Task: estimate the r²SCAN result for SrAu<sub>4</sub>Zn<sub>6</sub> (space group P-6m2).
Answer: heat of formation -0.37 eV atom⁻¹

Task: estimate the r2SCAN+rVV10 result for Zn2BeO3 (space group Cmc21).
Answer: heat of formation -2.10 eV atom⁻¹

Task: estimate the r2SCAN+rVV10 result for Na<sub>2</sub>Tl<sub>3</sub>Cd<sub>2</sub>Te<sub>5</sub> (space group C2/m).
Answer: heat of formation -0.54 eV atom⁻¹

Task: estimate the HSE result for BaCaSi (space group Pnma).
Answer: heat of formation -0.47 eV atom⁻¹

Task: estimate the r2SCAN+rVV10 result for Y<sub>4</sub>BiTe<sub>3</sub> (space group Pm-3m).
Answer: heat of formation -1.46 eV atom⁻¹

Q: What does r²SCAN give for CaIn<sub>2</sub>P<sub>2</sub> (space group P6<sub>3</sub>/mmc)?
A: The heat of formation is -0.78 eV atom⁻¹.

Q: What does r²SCAN give for CdI2-type PdTe<sub>2</sub>?
A: The heat of formation is -0.33 eV atom⁻¹.
In the lab, it shows a formation enthalpy of -75.75 kJ/mol (298.15 K, solution calorimetry).

Q: What does r²SCAN give for Zr<sub>2</sub>AsO<sub>2</sub> (space group I4/mmm)?
A: The heat of formation is -2.65 eV atom⁻¹.

Q: What does r²SCAN give for Gd<sub>2</sub>Fe<sub>17</sub>C<sub>3</sub> (space group R-3m)?
A: The heat of formation is -0.05 eV atom⁻¹.

Q: What does r²SCAN give for Al<sub>2</sub>Si (space group Fm-3m)?
A: The heat of formation is 0.25 eV atom⁻¹.

Task: estimate the r²SCAN result for HfZr<sub>2</sub>C (space group R-3m).
Answer: heat of formation -0.47 eV atom⁻¹

Q: What does r²SCAN give for X1-Er<sub>2</sub>SiO<sub>5</sub>?
A: The heat of formation is -3.69 eV atom⁻¹.